{"formula": "AsCu₂", "sg": "P4/nmm", "xc": "r²SCAN+rVV10", "density of states N(E) averaged over approximately E_F ± 0.4 eV [states/eV per atom]": 0.288}